Crystal	System	Method	Remark	Result
clean (110) surface of tungsten	reaction Zr(NMe2)4 → Zr(NMe2)3* + NMe2* (Zr(NMe2)4 = tetrakis(dimethylamido)zirconium), 1.13 nm² slab cell, gas phase at 10 Pa	transition-state theory on rev-vdW-DF2//r²SCAN+rVV10	this method missed its lab check on sticking probabilities; a higher saddle may lie on the way; crowded by its periodic images; the product can fall back, so it assumes a further step that takes 1 s; with estimated vibrations	log10 of the net rate per site in s⁻¹ at 150 °C, ignoring competing reactions 3.7; log10 of the net rate per site in s⁻¹ at 250 °C, ignoring competing reactions 3.0; log10 of the net rate per site in s⁻¹ at 350 °C, ignoring competing reactions 2.5; log10 of the net rate per site in s⁻¹ at 450 °C, ignoring competing reactions 2.2
non-crystalline TiO$_{2}$ with 4.1 surface OH groups per square nanometer	reaction O-H* + TiCl4 → O-TiCl3* + HCl, 1.46 nm² slab cell, gas phase at 10 Pa	transition-state theory on rev-vdW-DF2//r²SCAN+rVV10	this method missed its lab check on sticking probabilities; a higher saddle may lie on the way; one patch of a glass that a learned potential made; the adsorbed molecule has a nearly broken bond	log10 of the net rate per site in s⁻¹ at 150 °C, ignoring competing reactions 4.3; log10 of the net rate per site in s⁻¹ at 250 °C, ignoring competing reactions 4.2; log10 of the net rate per site in s⁻¹ at 350 °C, ignoring competing reactions 4.2; log10 of the net rate per site in s⁻¹ at 450 °C, ignoring competing reactions 4.1
non-crystalline Si$_{3}$N$_{4}$ with 4.3 surface NH$_{2}$ and 4.3 surface NH per square nanometer	reaction [C2H3O2]* + HfCp2Cl2 → Cl* + [C2H3O2]Hf(C5H5)2Cl (HfCp2Cl2 = dichlorobis(cyclopentadienyl)hafnium) at a full inhibitor layer of acetic acid (bound by AcOH + NH2* → C2H3O2* + NH3; 4.3 per nm²), less one molecule per cell,, 1.16 nm² slab cell, gas phase at 10 Pa	transition-state theory on rev-vdW-DF2//r²SCAN+rVV10	not checked against measurements; its edge-sharing tetrahedra may be unusually reactive; one patch of a glass that a learned potential made; the slab has a lower form; with estimated vibrations	log10 of the net rate per site in s⁻¹ at 150 °C, ignoring competing reactions -21.7; log10 of the net rate per site in s⁻¹ at 250 °C, ignoring competing reactions -18.1; log10 of the net rate per site in s⁻¹ at 350 °C, ignoring competing reactions -15.5
amorphous HfO2 with 6.7 OH per nm²	reaction O-H* + Hf(MeCp)2Me2 → O-Hf(MeCp)Me2* + MeCpH (Hf(MeCp)2Me2 = dimethylbis(methylcyclopentadienyl)hafnium) at a full inhibitor layer of butanethiol (bound by BuSH + OH* → C4H9S* + H2O; 3.3 per nm²), 1.19 nm² cell, gas at 10 Pa	transition-state theory on optB88-vdW//r²SCAN+rVV10	not checked against measurements; a higher saddle may lie on the way; a surface atom is drawn up, over an unknown barrier; an unconfirmed saddle; one patch of a glass that a learned potential made; the separated products may be too high; with estimated vibrations	log10 of the net rate per site in s⁻¹ at 150 °C, ignoring competing reactions -24.8; log10 of the net rate per site in s⁻¹ at 250 °C, ignoring competing reactions -20.6; log10 of the net rate per site in s⁻¹ at 350 °C, ignoring competing reactions -17.7
(101)-oriented α-cristobalite SiO$_{2}$ with single ≡Si–OH groups at a surface concentration of 4.9 nm⁻²	reaction O-H* + MoO2Cl2 → O-MoO2Cl* + HCl at a full inhibitor layer of (dimethylamino)trimethylsilane (bound by SiMe3(NMe2) + H* → SiC3H9* + C2H7N; 2.5 per nm²), less one molecule per cell,, 1.63 nm² slab cell, gas phase at 10 Pa	transition-state theory on HSE06-D3(BJ)//r²SCAN+rVV10	not checked against measurements; with estimated vibrations	log10 of the net rate per site in s⁻¹ at 250 °C, ignoring competing reactions -0.9; log10 of the net rate per site in s⁻¹ at 400 °C, ignoring competing reactions -0.9; log10 of the net rate per site in s⁻¹ at 550 °C, ignoring competing reactions -0.9
non-crystalline Al$_{2}$O$_{3}$ with 7.2 surface OH groups per square nanometer	reaction [C6H6N]* + MoO2Cl2 → Cl* + [C6H6N]MoO2Cl at a full inhibitor layer of aniline (bound by aniline + OH* → C6H6N* + H2O; 4.5 per nm²), 1.11 nm² slab cell, gas phase at 10 Pa	transition-state theory on optB88-vdW//r²SCAN+rVV10	not checked against measurements; from a constrained structure, not a true saddle; one patch of a glass that a learned potential made; the constraint may raise the top; the slab has a lower form; with estimated vibrations	log10 of the net rate per site in s⁻¹ at 250 °C, ignoring competing reactions -11.6; log10 of the net rate per site in s⁻¹ at 400 °C, ignoring competing reactions -9.1; log10 of the net rate per site in s⁻¹ at 550 °C, ignoring competing reactions -7.4
bare TiN(100)	reaction Ru(tmm)(CO)3 → Ru(tmm)(CO)2* + CO* (Ru(tmm)(CO)3 = tricarbonyl(trimethylenemethane)ruthenium) at a full inhibitor layer of pyrrole (bound by pyrrole → C4H4N* + ½ H2; 3.9 per nm²), 1.78 nm² cell, gas at 10 Pa	transition-state theory on optB88-vdW//r²SCAN+rVV10	not checked against measurements; from a constrained structure, not a true saddle; the inhibitors move aside, over an unknown barrier; the product can fall back, so it assumes a further step that takes 1 s; with estimated vibrations	log10 of the net rate per site in s⁻¹ at 150 °C, ignoring competing reactions -18.4; log10 of the net rate per site in s⁻¹ at 250 °C, ignoring competing reactions -17.5; log10 of the net rate per site in s⁻¹ at 350 °C, ignoring competing reactions -16.8
clean (0001) surface of ruthenium	reaction Ru(cymene)(chd) → Ru(cymene)* + chd* (Ru(cymene)(chd) = (1,3-cyclohexadiene)(p-cymene)ruthenium), 1.01 nm² slab cell, gas phase at 10 Pa	transition-state theory on optB88-vdW//r²SCAN+rVV10	r2SCAN+rVV10 missed its lab check on sticking probabilities; a higher saddle may lie on the way; crowded by its periodic images; the adsorbed molecule has a nearly broken bond	log10 of the net rate per site in s⁻¹ at 150 °C, ignoring competing reactions 4.1; log10 of the net rate per site in s⁻¹ at 250 °C, ignoring competing reactions 4.1; log10 of the net rate per site in s⁻¹ at 350 °C, ignoring competing reactions 4.1; log10 of the net rate per site in s⁻¹ at 450 °C, ignoring competing reactions 4.0
clean (0001) surface of cobalt	reaction Hf(NMe2)4 → C8H23HfN4* + H* (by C-H scission; Hf(NMe2)4 = tetrakis(dimethylamido)hafnium) at a full inhibitor layer of 3-hexyne (bound by hexyne → C6H9* + ½ H2; 3.4 per nm²), less one molecule per cell,, 1.47 nm² slab cell, gas phase at 10 Pa	transition-state theory on rev-vdW-DF2//r²SCAN+rVV10	not checked against measurements; assumes that the H is carried off; with estimated vibrations	log10 of the net rate per site in s⁻¹ at 150 °C, ignoring competing reactions -8.7; log10 of the net rate per site in s⁻¹ at 250 °C, ignoring competing reactions -8.1; log10 of the net rate per site in s⁻¹ at 350 °C, ignoring competing reactions -7.6
model native oxide of Mo: a-MoO$_{3}$, 4.1 OH nm⁻²	reaction butanal → C4H7O* + H* (by C-H scission), 1.46 nm² slab cell, gas phase at 10 Pa	transition-state theory on HSE06-D3(BJ)//r²SCAN+rVV10	r2SCAN+rVV10 missed its lab check on sticking probabilities; from a constrained structure, not a true saddle; its electronic state is in doubt; one patch of a glass that a learned potential made; other bonds change too; the product can fall back, so it assumes a further step that takes 1 s; with estimated vibrations	log10 of the net rate per site in s⁻¹ at 150 °C, ignoring competing reactions -18.4; log10 of the net rate per site in s⁻¹ at 250 °C, ignoring competing reactions -15.1; log10 of the net rate per site in s⁻¹ at 350 °C, ignoring competing reactions -12.9; log10 of the net rate per site in s⁻¹ at 450 °C, ignoring competing reactions -11.3
non-crystalline Ta$_{2}$O$_{5}$ with 4.7 surface OH groups per square nanometer	reaction [C6H6N]* + MoO2Cl2 → Cl* + [C6H6N]MoO2Cl at a full inhibitor layer of aniline (bound by aniline + OH* → C6H6N* + H2O; 3.9 per nm²), less one molecule per cell,, 1.27 nm² slab cell, gas phase at 10 Pa	transition-state theory on r²SCAN+rVV10	not checked against measurements; in the adsorbed product the ligand only bridges to the surface; one patch of a glass that a learned potential made; the slab has a lower form; with estimated vibrations	log10 of the net rate per site in s⁻¹ at 250 °C, ignoring competing reactions -1.4; log10 of the net rate per site in s⁻¹ at 400 °C, ignoring competing reactions -1.3; log10 of the net rate per site in s⁻¹ at 550 °C, ignoring competing reactions -1.3